Calculated properties

formula & space group & method & result & experiment \\
\hline
CaIrO3-type NaCoF$_3$ & - & r2SCAN+U & shear modulus G 30 GPa; Young's modulus E 80 GPa & - \\
monoclinic MgGaAt$_5$ & C2/m, No. 12 & r2SCAN+rVV10 & ΔH$_f$ -0.53 eV per atom & - \\
tetragonal Cu$_4$WO$_5$ & I4, No. 79 & r²SCAN & theoretical density 6.61 g/cm^3; decomposition energy (negative if stable) 45 meV atom⁻¹; cohesive energy per atom 4.96 eV per atom & - \\
cubic bismuth pyrotitanate & Fd$\bar{3}$m, No. 227 & HSE & calculated band gap E$_g$ 3.92 eV & band gap = 3.0 eV \\
tetragonal Mg$_2$Rh$_5$AlB$_2$ & P4/mbm, No. 127 & r²SCAN & incompressibility 198 GPa & - \\
monoclinic InTaS$_4$ & P2/c, No. 13 & r2SCAN+rVV10 & ΔH$_f$ -0.87 eV per atom & - \\
monoclinic GeSiN$_2$S & C2, No. 5 & r2SCAN+rVV10 & calculated minimum direct band gap 2.44 eV & - \\
Si3PCl & P21/m & HSE & calculated minimum direct band gap 1.84 eV & - \\
rhombohedral Mg$_3$MnNi$_3$Rh & R$\bar{3}$m, No. 166 & r²SCAN & V/N 13.6 A^3/atom & - \\
ThFeC & P42/mmc & r²SCAN & theoretical density 9.56 g/cm^3; decomposition energy (negative if stable) 41 meV atom⁻¹; cohesive energy per atom 6.34 eV per atom; total density of states (TDOS) at E$_F$ 0.41 per eV per atom & - \\
Sn3SiO5 & P21 & r2SCAN+rVV10 & ΔH$_f$ -1.87 eV per atom & - \\
tetragonal Fe$_8$Rh$_3$Pd & I4/mmm, No. 139 & r²SCAN & shear modulus G 86 GPa; Young's modulus E 224 GPa & - \\